Computed values

Within r2SCAN, RbVF6 (space group R-3) (no spin) is found to have an atomic volume of 16.0 Å³ per atom. Within r2SCAN, TlWF6 (space group R-3m) is found to have an atomic volume of 16.7 Å³ per atom. TlAuS3 (space group C2/c) was studied in r2SCAN+rVV10, where its atomic volume equals 24.7 Å³ per atom. Within r2SCAN, PaUIr2 (space group F-43m) is found to have an atomic volume of 18.2 Å³ per atom. Within PBE, CsLi4Cl5 (space group P4/nmm) is found to have an atomic volume of 22.1 Å³ per atom. CoMnO(PO4) (space group C2/c) was studied in r2SCAN, where its atomic volume equals 10.9 Å³ per atom. NdYOs3Si3 (space group P4/nmm) was studied in r2SCAN, where its atomic volume equals 18.2 Å³ per atom. Within r2SCAN, Na2CuO2 (space group Immm) is found to have an atomic volume of 12.9 Å³ per atom. CsKHgTe2 (space group I-4m2) was studied in r2SCAN, where its atomic volume equals 40.6 Å³ per atom. Within r2SCAN+rVV10, NaCrIBr2 (space group Pnma) is found to have an atomic volume of 27.2 Å³ per atom. BaInSn (space group Pnma) was studied in r2SCAN, where its atomic volume equals 35.1 Å³ per atom. Within r2SCAN, RbCuHgF6 (space group Imma) is found to have an atomic volume of 15.4 Å³ per atom. CoZr2NbS6 (space group P6322) was studied in r2SCAN, where its atomic volume equals 18.9 Å³ per atom. KBiHfS4 (space group Pmm2) was studied in r2SCAN+rVV10, where its atomic volume equals 28.4 Å³ per atom. Within r2SCAN+rVV10, Pd2S3Br (space group C2/m) is found to have an atomic volume of 20.6 Å³ per atom. LaYS2 (space group R-3m) was studied in PBE, where its atomic volume equals 23.2 Å³ per atom.